First-principles data

[SCAN] ordered ScSe₀.₇₅S₀.₂₅ [#221] (remark: doubtful: it includes the strain energy of another functional's geometry): excess enthalpy over a mechanical mixture of Fm-3m ScS and Fm-3m ScSe = 18.39 meV atom⁻¹